Computed values

At the r²SCAN+rVV10 level, TiN(111), with a full layer of O in the places of the next N, after adsorbing 12.9 Cl per nm² (0.93 nm² surface cell) (remark: a rebuilt layer, which a real surface needn't reach) shows a no. of broken back bonds (whole cell) of 21.
According to HSE06 on r²SCAN geometries, an O atom (bonded to 2 Ga and 1 Zn; 3.48 Å from the defect) at an O vacancy (charge +2; the missing O was bonded to 1 In and 2 Ga; nearest metals Ga at 2.2 Å, In at 2.5 Å, Ga at 2.7 Å, Ga at 3.2 Å and In at 3.7 Å) in InGaZnO4 quenched into the amorphous state at 3 K ps⁻¹ (remark: such values missed their lab check; a learned potential made the glass; includes a lasting rearrangement of the glass) has a C_Q(¹⁷O) of 5.18 MHz.
At the ωB97M-V//ωB97X-D3(BJ) level, the gas-phase dissociation SiMe2Br2⁺ → SiMeBr2⁺ + CH3 (remark: not checked against measurements) shows a dissociation energy (T = 0 K) of 1.30 eV.
At the r2SCAN meta-GGA level, the nitrogen-on-oxygen substitutional defect in amorphous indium-gallium-zinc oxide (In:Ga:Zn molar ratio of 3:2:1) (original O-site coordination: 1 Zn + 2 In at 2.01, 2.04 and 2.10 Å, respectively) (remark: a learned potential made the glass; not checked against measurements, and a related check on crystals missed; a single hole may be bound too weakly; one site in one model) shows an Ec − ε(+/0) of 0.52 eV, an Ec − ε(0/−) of 0.61 eV, an ε(+/0) − Ev of 0.58 eV and an ε(0/−) − Ev of 0.49 eV.
At the ωB97M-V//PBE0-D3(BJ) level, the gas-phase reaction BH2(OEt) → BH2(OH) + C2H4 (remark: not checked against measurements) shows a one-step activation enthalpy at 298 K of 264.6 kJ/mol, a Gibbs free energy of activation at 298 K and 1 bar (one step) of 263 kJ/mol, a Gibbs free energy of activation at 500 K and 1 bar (one step) of 261 kJ/mol and a Gibbs free energy of activation at 700 K and 1 bar (one step) of 259 kJ/mol.
At the transition-state theory on rev-vdW-DF2//r²SCAN+rVV10 level, the reaction RuO4 → RuO3* + O* at a full inhibitor layer of N,N-dimethylaniline (bound by PhNMe2 → C8H10N* + ½ H2; 1.9 per nm²) on clean Ru(0001) surface (in-plane cell area 1.57 nm², pressure of the gas 10 Pa) (remark: not checked against measurements; from a constrained structure, not a true saddle; its electronic state is in doubt; other bonds change too; the inhibitors move aside, over an unknown barrier; with estimated vibrations) shows a log10 of the site-normalised net rate (s⁻¹) at 150 °C, parallel reactions not considered of 4.3, a log10 of the site-normalised net rate (s⁻¹) at 250 °C, parallel reactions not considered of 4.3 and a log10 of the site-normalised net rate (s⁻¹) at 350 °C, parallel reactions not considered of 4.2.
According to r²SCAN+rVV10, the etch step (*O)2SiF2 + HF(g) → (*O)SiF3 + *OH (HF breaking the Si-O back bond) on α-quartz SiO2(0001) with 9.7 F per nm² (1.44 nm² cell) has a Si-F distance at the transition state (a bond that the reaction forms) of 1.82 Å, a O-H distance at the transition state (a bond that the reaction forms) of 1.14 Å, a fluorine–hydrogen separation in the transition state for the bond that breaks of 1.24 angstrom, a silicon–oxygen separation in the transition state for the bond that breaks of 1.76 angstrom and a ν_imag(TS) (lower bound) of 676 cm⁻¹.
According to DFT (PBEsol), the band of the bend of CH bonded to C and Si (the 3rd highest in wavenumber of 3 such; one mode per cell) at the reacting site after the step C2H2(g) → C2H2* (at the two atoms of one dimer (bare Si and bare Si)) on otherwise H-terminated Si(001)-2×1 (cell area 2.4 nm²) (remark: not checked against measurements; the product may have lower forms; rough, from few k-points) has an integrated IR absorption intensity per cell, summed over both in-plane polarisations of 540 km/mol.
At the LDA on r²SCAN+rVV10 geometries level, a short-circuited TaN(111)/Hf0.5Zr0.5O2(001)/TaN(111) capacitor with a polar Pca2_1 film and Ta-terminated electrodes (6-cation-layer ordered-alloy film, NaCl-type TaN coherently strained to it, single domain, atomically abrupt interfaces, cubic fluorite as the polarization reference) (remark: the same calculation in HSE06 missed its lab check; the film is so thin that its interfaces distort its middle; an electrode reconstructed) shows an electron Schottky barrier height with polarization pointing away from the interface of 0.83 eV, a Φn (P pointing toward the interface) of 1.36 eV, a hole Schottky barrier height with polarization pointing away from the interface of 3.21 eV and a Φp (P pointing toward the interface) of 2.68 eV.
At the PBEsol ΔSCF on r²SCAN+rVV10 geometries level, a Cl atom (in Cl4Mo; bonded to Mo, and to Al of the surface; Cl-Mo 2.63 Å, Cl-surface Al 2.23 Å) of the adsorbed product of the step MoCl5 → MoCl4* + Cl* on clean (0001)-oriented α-Al2O3 surface (coverage = 0.73/nm2) (remark: not checked against measurements; the product may have lower forms) shows a Cl 2p3/2 core-electron binding energy shift (ΔCEBE) relative to Cl bound to H in an isolated HCl molecule of -3.07 eV.
According to G₀W₀@r²SCAN + r²SCAN+rVV10 relaxation energies, Br on S's site in 2H-WS2 (P63/mmc) (remark: not converged with the cell's size; not checked against measurements) has an ε(+/0) − Ev of 1.15 eV.
According to HSE06 hybrid DFT, a C atom occupying an O lattice site in β-gallium(III) oxide (charge +3, spin 1/2, on the O site with 3 Ga at a mean 1.91 Å, about C1 symmetry, nucleus: Ga with 4 O at 1.79 to 1.94 Å, 2.67 Å from the atom with the most spin) (remark: this charge is never the stable one; the isotropic part lacks core polarization) has a gallium-69 contact hyperfine constant of 76.3 MHz and a ⁶⁹Ga anisotropic hyperfine parameter b (A∥ = a + 2b) of 4.73 MHz.